First-principles data

r2SCAN meta-GGA gives Ti4MnFe2Pd [P4/mmm, #123] (remark: doubtful: it includes the strain energy of another functional's geometry) a ΔH_mix relative to Ti4Mn3Pd (P4/mmm) and Ti4Fe3Pd (P4/mmm) of -4.322 meV per atom.